[r2SCAN] Ta3W in P4/mmm: resistivity times mean free path = 6.5 10⁻¹⁶ Ω m², resistivity times mean free path, along the best axis = 5.0 10⁻¹⁶ Ω m², resistivity times mean free path, along the worst axis = 16.0 10⁻¹⁶ Ω m², spin polarisation of the current, negative for the minority spin = 0.00 %
[r2SCAN] LaHg2 in P6/mmm: resistivity times mean free path = 13.3 10⁻¹⁶ Ω m², resistivity times mean free path, along the best axis = 8.5 10⁻¹⁶ Ω m², resistivity times mean free path, along the worst axis = 18.6 10⁻¹⁶ Ω m², spin polarisation of the current, negative for the minority spin = 12 %